Simulation summary

| formula | space group | system | functional | remark | result |
|---|---|---|---|---|---|
| near-interface N_O in an a-Al2O3/a-InGaZnO4 stack | - | distance from interface 2 into the amorphous InGaZnO4: 2.7 Å | TASK | one site in one model; a metastable level in HSE06; the defect moves or rebonds away from this site; a nearby site is lower; a lower state of another sort isn't counted; includes a wider rearrangement of the stack; an unsure charge correction; the same calculation in HSE06 missed its lab check | Et − Ev (+4/+3), a-InGaZnO4 1.13 eV |
| the aqueous cleavage of the Si-H bond of Si-H at a corner of a ten-atom cage cut from silicon and capped with H, as on a (111) face (a cluster model of silicon) by NH2O⁻ | - | 3 further explicit waters, etchant at 1 mol/L, associative path | ωB97M-V/C-PCM//B3LYP-D4 | this method missed its lab check | relative free energy of the product complex (PC) at 25 °C, with the sum of the isolated reactants set to zero 2.4 kJ mol⁻¹ |
| low-cristobalite SiO2 (101) facet terminated by single silanols at 4.9/nm² | - | C atom (bonded to 2 H, C and Al; C-C 1.54 Å, C-Al 1.95 Å) of intact adsorbed AlEt2Cl, at a coverage of 0.61/nm² | r2SCAN ΔSCF on r2SCAN+rVV10 geometries | not checked against measurements | core-level C 1s binding-energy shift (relative to C bonded to 2 H, C and Al in gaseous AlEt2Cl) -1.13 eV; initial-state part of the C 1s shift (relative to C bonded to 2 H, C and Al in gaseous AlEt2Cl) -0.62 eV; final-state (screening) part of the C 1s shift (relative to C bonded to 2 H, C and Al in gaseous AlEt2Cl) -0.51 eV |
| reaction [Mo(OH)4(H2O)2] + H3PO4 ⇌ [MoO(HPO4)(H2O)4] + H2O in aqueous solution | - | ligand, in any protonation state: phosphate | r2SCAN-D4/SMD//B3LYP-D4 with 12 explicit outer waters | not checked against measurements, and ωB97M-V/SMD's mean absolute error on binding constants is 2.5 log units | log Keq at 25 °C -4.0 |
| amorphous In-Zn oxide (In:Zn = 1:2) | - | Zn atom (bonded to 4 O; 2.50 Å from the defect) at an O vacancy (charge +2; the missing O was bonded to 2 In and 2 Zn; nearest metals In at 2.4 Å, In at 2.4 Å, Zn at 2.5 Å, Zn at 2.5 Å and Zn at 2.8 Å) | r2SCAN | such values missed their lab check; a learned potential made the glass; includes a lasting rearrangement of the glass | ⁶⁷Zn quadrupole coupling constant (C_Q) -34.0 MHz; EFG tensor asymmetry 0.30 |
| HfO2 | Pca21 | Sc on Hf's site next to Si on Hf's site, charge 0, spin 1/2, about C1 symmetry, nucleus: Hf with 7 O at 2.03 to 2.29 Å, 4.77 Å from the atom with the most spin | PBEsol on HSE06 geometries | a lower, rearranged state exists; the electron may be partly the host's own | integrated spin magnetization in the atom's Voronoi volume 0.000 electrons |
| a-In-Ga-O (cation ratio In:Ga = 1:1) | - | O atom (bonded to 2 In and 2 Ga; 3.72 Å from the defect) at an O vacancy with one H 2.4 Å away (charge -1; as H on metal; the missing O was bonded to 1 In and 2 Ga; the metals nearest to the vacant site are Ga at 1.3 Å, In at 1.9 Å, Ga at 2.2 Å, Ga at 3.6 Å and In at 3.6 Å) | r2SCAN | such values missed their lab check; a learned potential made the glass; metals trap two of the electrons, and in HSE06 such forms are almost never as stable as charge +1 | ¹⁷O quadrupole coupling C_Q (eQV_zz/h) 3.16 MHz; EFG tensor asymmetry 0.45 |
| monoclinic ZrO2 | P2_1/c | carbon at the oxygen position paired with tantalum at the zirconium position, charge 0, spin 1/2, on the O site with 4 Zr at a mean 2.21 Å, about C1 symmetry, nucleus: O with 3 Zr at 2.05 to 2.18 Å, 2.95 Å from the atom with the most spin | HSE06 | this charge is never the stable one | Np↑ − Np↓ in the atom's PAW sphere 0.016 electrons |
| Si(111) with each topmost Si atom capped by a single OH group | - | band of the O-H stretch of OH bonded to Si (3 modes per cell) at the reacting site after the step O-H* + SiMe3(NMe2) → O-SiMe3* + HNMe2, 1.2 nm² surface cell | r2SCAN+rVV10 | an idealized termination; the product may have lower forms | lower end of the band's harmonic frequency range 3749 cm-1; highest harmonic frequency in the band 3760 cm-1 |
| PH adsorbed on Al/Cu-terminated θ-CuAl2 (101) slab | - | - | optB88-vdW//rev-vdW-DF2 | the same calculation in rev-vdW-DF2 missed its lab check | formation energy referenced to gas-phase PH3 and H2 -0.75 eV |
| RhAl | Pm-3m | Ni randomly substituted for Rh, mean over directions with stationary atoms, defect-to-lattice-site ratio 2.8:100, or 6% of the rhodium positions | LDA + Kubo-Greenwood on PBEsol geometries | the extrapolation to zero broadening is over 20% unsure | residual (zero-temperature) resistivity 12.9 μΩ-cm; residual resistivity per unit defect concentration 4.6 μΩ cm per % of sites |
| reaction MoO(OH)Br2* + H* → MoOBr2* + H2O* on Mo/Si-terminated tetragonal MoSi2(110) | - | - | RPBE//rev-vdW-DF2 | this method puts whole depositions too far uphill | reaction energy at infinite separation of the adsorbed species 0.36 eV |